Calculated properties

## the reaction Cu(hfac)2* → Cu(CF3C(O)CC(CF3)O)(hfac)* + H* on Al-terminated θ-CuAl2(001) precovered with 21.9 Cu per nm², 1.83 nm² cell, hfac: hexafluoroacetylacetonate
rev-vdW-DF2 results
remark: this method missed its lab check on clean surfaces' barriers; the surface itself rearranges; counts from the reactant's rearranged layer; the layer is metastable
Ea,app (from the gas-phase reactant): -1.74 eV

## the reaction HBr* → Br* + H* on Si-terminated C54-TiSi2(111) precovered with 8.8 Br per nm², 1.36 nm² cell
rev-vdW-DF2 results
remark: this method missed its lab check on clean surfaces' barriers; the layer has a lower arrangement that the search missed; the surface itself rearranges; the layer rearranges into a higher form than its reference, and a lower one may exist; the search may have missed a lower arrangement of the layer; may include a further rebuilding of the surface; the layer is metastable
Ea,app (from the gas-phase reactant): 0.64 eV

## reaction RuO4* → RuO3* + O* on Al-terminated RuAl(100) precovered with 16.7 O per nm², 1.07 nm² of surface per periodic cell
rev-vdW-DF2 results
remark: this method missed its lab check on clean surfaces' barriers; the layer has a lower arrangement that the search missed; the surface itself rearranges; the layer rearranges into a lower form than its reference; a reactant or product has no intact minimum
Ea,app (from the gas-phase reactant): -3.62 eV

## Cl atom transfer from adsorbed SiCl4 to the Si-terminated CoSi2(111) surface, leaving SiCl3*
RPBE//rev-vdW-DF2 results
Ea,app (from the gas-phase reactant): 1.62 eV

## the reaction Ru(cymene)(chd)* → Ru(chd)* + cymene* on Ru(0001) precovered with 10.1 H per nm², 1.59 nm² cell, chd: 1,3-cyclohexadiene, cymene: p-cymene
r2SCAN+rVV10//rev-vdW-DF2 results
remark: the same calculation in rev-vdW-DF2 missed its lab check on clean surfaces' barriers; the search may have missed a lower arrangement of the layer; the path may rise further; any barrier to entering the layer is left out; only an estimate, as no saddle converged
Ea,app (from the gas-phase reactant): -0.88 eV

## I loss from SiH2I2* to give SiH2I* and I* on the Si-terminated (112) facet of tetragonal-phase MoSi2 already carrying 12.1 O adatoms per nm², 1.24 nm² of surface per periodic cell
optB88-vdW//rev-vdW-DF2 results
remark: the same calculation in rev-vdW-DF2 missed its lab check on clean surfaces' barriers; the layer has a lower arrangement that the search missed; the barrier may be too high, as the path starts above the reactants' lowest state; the surface itself rearranges; the layer rearranges into a higher form than its reference, and a lower one may exist; may include a further rebuilding of the surface
Ea,app (from the gas-phase reactant): 3.14 eV

## (CH3)2NNH2* → N(CH3)2* + NH2* on Rh(111) precovered with 6.0 N atoms/nm², 1.01 nm² of surface per periodic cell
rev-vdW-DF2 results
remark: this method missed its lab check on clean surfaces' barriers; the layer has a lower arrangement that the search missed; the layer rearranges into a higher form than its reference, and a lower one may exist; any barrier to entering the layer is left out
Ea,app (from the gas-phase reactant): -1.02 eV

## bond-breaking step (CH3)3CNH2* → CH3C(CH2)(CH3)NH2* + H* on fluorine-precovered iridium (111), 11.6 F nm⁻², 1.03 nm² of surface per periodic cell
r2SCAN+rVV10//rev-vdW-DF2 results
remark: the same calculation in rev-vdW-DF2 missed its lab check on clean surfaces' barriers; any barrier to entering the layer is left out
Ea,app (from the gas-phase reactant): -3.55 eV

## reaction HiPr-amd* → iPr-amd* + H* on Cu(111), HiPr-amd: N,N'-diisopropylacetamidine, iPr-amd: N,N'-diisopropylacetamidinate
RPBE//rev-vdW-DF2 results
Ea,app (from the gas-phase reactant): 1.80 eV

## the reaction SiCl3CH3* → CH3* + SiCl3* on Mo(110)
RPBE//rev-vdW-DF2 results
remark: the path may rise further; only an estimate, as no saddle converged; further bonds break past the saddle
Ea,app (from the gas-phase reactant): 0.57 eV

## reaction Al(C2H5)2(Cp)* → Al(C2H5)(Cp)* + C2H5* on Al/Ni-terminated NiAl(110)
RPBE//rev-vdW-DF2 results
Ea,app (from the gas-phase reactant): 0.58 eV

## the reaction cyclo[CH2CH2CH2CH2CH2CH2]* → cyclo[CH2CH2CH2CH2CH2CH]* + H* on Si-terminated TiSi(210) (axes b < c < a)
RPBE//rev-vdW-DF2 results
Ea,app (from the gas-phase reactant): 1.70 eV

## reaction NbCp(CO)4* → Nb(cyclo[CCHCHCHCH])(CO)4* + H* on Si-terminated NbSi2(10-12) precovered with 15.6 Nb per nm², 2.05 nm² of surface per periodic cell
r2SCAN+rVV10//rev-vdW-DF2 results
remark: the same calculation in rev-vdW-DF2 missed its lab check on clean surfaces' barriers; the barrier may be too high, as the path starts above the reactants' lowest state
Ea,app (from the gas-phase reactant): -7.63 eV

## SiCl2I2(ads) → SiClI2(ads) + Cl(ads) on Si-terminated tetragonal WSi2(112)
optB88-vdW//rev-vdW-DF2 results
remark: the same calculation in rev-vdW-DF2 missed its lab check; further bonds break past the saddle
Ea,app (from the gas-phase reactant): -0.96 eV

## conversion of the SiCl3OC(CH3)(CHC(CH3)(O)) adsorbate to acetylacetonate and SiCl3 adspecies at the Si-terminated (111) face of NiSi2, acac: acetylacetonate
RPBE//rev-vdW-DF2 results
remark: only an estimate, as no saddle converged
Ea,app (from the gas-phase reactant): 1.33 eV

## I atom transfer from adsorbed SiI3CH3 to the Si-terminated TaSi2(10-12) surface, leaving SiI2CH3*
RPBE//rev-vdW-DF2 results
Ea,app (from the gas-phase reactant): 0.76 eV

## SiI3N(C(CH3)(NCH(CH3)2))(CH(CH3)2)* decomposition to SiI3* and iPr-amd* on CoSi(100) with Co/Si termination, iPr-amd: N,N'-diisopropylacetamidinate
RPBE//rev-vdW-DF2 results
remark: only an estimate, as no saddle converged
Ea,app (from the gas-phase reactant): 1.48 eV

## the reaction Al(CH3CH(CH3)O)(C2H5)2* → Al(C2H5)2* + CH3CH(CH3)O* on Al-terminated Al3Ti(110)
optB88-vdW//rev-vdW-DF2 results
remark: the same calculation in rev-vdW-DF2 missed its lab check; only an estimate, as no saddle converged; a reactant or product has no intact minimum
Ea,app (from the gas-phase reactant): -1.37 eV

## the reaction RuO3* → RuO2* + O* on Ru/Si-terminated CsCl-type RuSi(110)
RPBE//rev-vdW-DF2 results
remark: the surface itself rearranges; only an estimate, as no saddle converged; a reactant or product has no intact minimum
Ea,app (from the gas-phase reactant): -2.69 eV

## surface reaction SiO(ads) → O(ads) + Si(ads) on Al/Ir-terminated IrAl(110)
rev-vdW-DF2 results
remark: this method missed its lab check; only an estimate, as no saddle converged
Ea,app (from the gas-phase reactant): -2.36 eV

## dissociation of adsorbed SiH3CH2CHCH2 into adsorbed SiH2CH2CHCH2 and an adsorbed H atom on Si-terminated IrSi(011) (axes b < a < c)
r2SCAN+rVV10//rev-vdW-DF2 results
remark: the same calculation in rev-vdW-DF2 missed its lab check; it probably has a faster way to split
Ea,app (from the gas-phase reactant): -1.28 eV

## the reaction CH3N(CH3)CHCHN(CH3)CH3* → CH3N(CH3)CHCN(CH3)CH3* + H* on Co(0001)
RPBE//rev-vdW-DF2 results
Ea,app (from the gas-phase reactant): 0.88 eV

## TiI4* -> TiI3* + I* on γ-TiAl(110) with Al termination
r2SCAN+rVV10//rev-vdW-DF2 results
remark: the same calculation in rev-vdW-DF2 missed its lab check; the energy of spin polarization is rev-vdW-DF2's; DFT didn't follow the whole path; the slab's lower magnetic state isn't used
Ea,app (from the gas-phase reactant): -0.84 eV

## formation of cyclo[CH2CH2CH2CH2CH]* and H* from cyclo[CH2CH2CH2CH2CH2]* on the W(110) facet
RPBE//rev-vdW-DF2 results
Ea,app (from the gas-phase reactant): 1.04 eV